Computed values

formula	symmetry	case	functional	remark	highest-frequency Γ mode without LO–TO splitting [cm-1]
orthorhombic CsTlSiCl₅Br	Imm2	in the CsTlGeCl₅Br lattice	HSE06	without LO-TO splitting	418
cubic Ag₂In	Fd3̄m	-	r2SCAN	without LO-TO splitting	235
trigonal SrCa₂F₆	P3̄1m	(0001) in-plane biaxial strain of +0.8%	HSE06	without LO-TO splitting	382
monoclinic trititanium tetranitride	C2/m	-	MACE-MPA-0 (machine-learned potential)	without LO-TO splitting	724
monoclinic C₃BrN	P2₁/m	1 GPa	HSE06+D3	without LO-TO splitting	2395
orthorhombic ordered Bi₂Te₁.₅S₁.₅	Pmn2₁	strained +1.5% in shear between [010] and [100]	rVV10	without LO-TO splitting	251
Ga5PAs4	I-4m2	-	r2SCAN	without LO-TO splitting	357
NbFeSb	F-43m	-	PBEsol	without LO-TO splitting	271
orthorhombic LaYCo	Immm	+0.8% [100] uniaxial strain	PET-OMat-S (machine-learned potential)	without LO-TO splitting	175
orthorhombic ordered InP₀.₈Sb₀.₂	Imm2	(100) in-plane biaxial strain of -2.4%	MACE-MPA-0 (machine-learned potential)	without LO-TO splitting	337
monoclinic ordered Hf₀.₅Zr₀.₅SSe	Cm	+3% [010] uniaxial strain	r2SCAN+D3(BJ)	without LO-TO splitting	302
tetragonal LaNaOTe	P4/nmm	in the LaNaOSe lattice	BEEF-vdW	without LO-TO splitting	441
orthorhombic bromine(III) fluoride	Cmc2₁	-	r2SCAN+D3(BJ)	without LO-TO splitting	638
ScZrRhCu	F-43m	-	HISS	without LO-TO splitting	242
tetragonal MnAgZnIn	P4mm	-2.25% uniaxial deformation along [110], cell otherwise fixed	PET-OMat-S (machine-learned potential)	doubtful: it relaxed to a cell whose proportions differ from the given one's by over 8%; without LO-TO splitting	210
orthorhombic La₂LuNi₂	Cmmm	-	r2SCAN	without LO-TO splitting	154
rhombohedral V₃GaO₆	R3	-	PBEsol	without LO-TO splitting	602
trigonal AlGeTe₃	P3̄1m	in the AlSiTe₃ lattice	rVV10	without LO-TO splitting	275
orthorhombic Cs₂PtCl₂Br₂	Pmm2	(001) in-plane biaxial strain of -1%	HSE06	without LO-TO splitting	309
tetragonal CuAuSn	I4/mmm	+1.5% [110] uniaxial strain	PBEsol	without LO-TO splitting	183
rhombohedral YSc₂AlN₄	R3̄m	6 GPa	PET-OMat-S (machine-learned potential)	without LO-TO splitting	667
orthorhombic TaW₅	Cmmm	-1.2% [001] uniaxial strain	EAM (force field)	without LO-TO splitting	232
CsGeSe3	P-1	-	PBEsol	without LO-TO splitting	302
rock-salt hafnium(IV) carbide	Fm3̄m	(111) in-plane biaxial strain of +1%	HISS+SOC	without LO-TO splitting	402
VOs	Pm-3m	-	PET-OMat-S (machine-learned potential)	without LO-TO splitting	114
TaCoSi	F-43m	-	r2SCAN	without LO-TO splitting	341
A15 Nb₃Rh	-	(001) in-plane biaxial strain of -0.75%	PET-MAD-S 1.6 (machine-learned potential)	without LO-TO splitting	295
orthorhombic ordered In₀.₂₅Al₀.₇₅P₀.₇₅As₀.₂₅	Pmm2	1.5 GPa	r2SCAN	without LO-TO splitting	457
monoclinic Ca₃Cd₆BiSb₂	C2/m	-	PBEsol	without LO-TO splitting	211
monoclinic ordered Na₀.₅Li₀.₅AuF₄	C2/m	(001) in-plane biaxial strain of +3.6%, no out-of-plane cell relaxation	PBE0	without LO-TO splitting	606
tetragonal ordered Mg₀.₂Cd₀.₈O	I4/m	(100) in-plane biaxial strain of +2%, no out-of-plane cell relaxation	HSE06	without LO-TO splitting	431
orthorhombic TiW₃	Immm	-	SevenNet-l3i5 (machine-learned potential)	without LO-TO splitting	207